Simulation summary

With r2SCAN+rVV10, we obtain for the reaction Y-O-H* + Sn(NMe2)4 → Y-O-Sn(NMe2)3* + HNMe2 (next cycle's ligand exchange; following O-H* + YCp3 → O-Y(C5H5)2* + CpH and then O-Y(C5H5)2* + H2O → O-Y(C5H5)(OH)* + CpH and then O-Y(C5H5)(OH)* + H2O → O-Y(OH)2* + CpH; the grafted Y is bonded to three O and one OH of the surface) on hydroxylated α-cristobalite SiO2(101) (single silanols, 4.9 OH/nm²) (1.63 nm² cell) (remark: a surface group had already gained or lost an atom, unlike in the equation; the starting fragment isn't quite the equation's) a length of the newly formed Sn–O bond in the product of 2.02 Å.
With r2SCAN+rVV10, we obtain for the reaction O-H* + Sn(NMe2)4 → O-Sn(NMe2)3* + HNMe2 (first ligand exchange) on hydroxylated β-Ga2O3(010), with 5.8 terminal OH and 5.8 bridging OH per nm² (1.37 nm² cell) a length of the newly formed Sn–O bond in the product of 1.96 Å.